Simulation summary

Task: estimate the GGA-PBE result for a surface with H₃CO–Si(O)(O)–Si–H dimers under +1.5% strain.
Answer: strain and crowding energy 0.65 eV per dimer and ionisation energy 4.12 eV

Q: What does GGA-PBE give for the −1%-strained, O-bridged dimer structure NC–Si–O–Si–OH?
A: The strain and crowding energy is 0.11 eV per dimer and the ionisation energy is 6.55 eV.

Task: estimate the GGA-PBE result for the dimerized surface of NC–Si–Si–F units strained by +1.5%.
Answer: strain and crowding energy 0.35 eV per dimer

Q: What does GGA-PBE give for a surface of F–Si–CH₂–Si–Cl dimers strained by −2%?
A: The strain and crowding energy is 0.73 eV per dimer and the ionisation energy is 5.27 eV.

Q: What does GGA-PBE give for the Si(NH)–Si dimer terminated by H₂N on the left and PH₂ on the right?
A: The strain and crowding energy is 0.98 eV per dimer and the ionisation energy is 3.90 eV.

Q: What does GGA-PBE give for the HO-Si(O)(O)-Si-OH dimer structure at ε = +1%?
A: The strain and crowding energy is 0.50 eV per dimer.

Task: estimate the GGA-PBE result for the HSi–Si(CH₃) dimer structure.
Answer: strain and crowding energy 0.09 eV per dimer and ionisation energy 4.11 eV

Task: estimate the GGA-PBE result for the Cl–Si(O)–CH₂–Si–F dimer under +1% strain.
Answer: strain and crowding energy 1.06 eV per dimer and ionisation energy 5.19 eV

Q: What does GGA-PBE give for HCC–Si(NH)–O–Si–Cl dimers at −1% strain?
A: The strain and crowding energy is 1.13 eV per dimer and the ionisation energy is 4.20 eV.

Task: estimate the GGA-PBE result for the +0.5% strained Si surface made up of H-Si-Si-Br dimers.
Answer: strain and crowding energy 0.00 eV per dimer and ionisation energy 5.21 eV

Task: estimate the GGA-PBE result for the O-bridged dimer H₃CO–Si–O–Si(CH₂)–OH (strain ε = +1.5%).
Answer: strain and crowding energy 0.85 eV per dimer and ionisation energy 3.44 eV

Q: What does GGA-PBE give for a surface of H₃CO–Si–NH–Si–H dimers at an applied strain of +0.5%?
A: The strain and crowding energy is 0.08 eV per dimer and the ionisation energy is 3.57 eV.

Q: What does GGA-PBE give for the H₃CO-Si(O)(O)-Si-CH₃ dimer structure at ε = +2%?
A: The strain and crowding energy is 0.68 eV per dimer and the ionisation energy is 3.66 eV.

Task: estimate the GGA-PBE result for the +1% strained F-Si(O)-O-Si-CH₃ dimer.
Answer: strain and crowding energy 0.49 eV per dimer

Q: What does GGA-PBE give for the +2% strained Cl-Si(NH)-O-Si-CN dimer?
A: The strain and crowding energy is 0.93 eV per dimer.

Q: What does GGA-PBE give for HO–Si(O)(O)–Si–CCH dimers at −0.5% strain?
A: The strain and crowding energy is 0.57 eV per dimer and the ionisation energy is 4.22 eV.